Simulation summary

With HSE, we obtain for aluminum at the lanthanum position in A-type La2O3 (charge -1, spin 1/2, about Cs symmetry, nucleus: La with 7 O at 2.35 to 2.70 Å, 6.81 Å from the atom with the most spin) (remark: hardly checked against measurements for such a metal; the cell is far too small for this state; the orbital term is left out, and may be large; the isotropic part lacks core polarization) an isotropic hyperfine constant a_iso of ¹³⁹La of 13.6 MHz and a b(¹³⁹La) (A∥ = a_iso + 2b) of -0.26 MHz.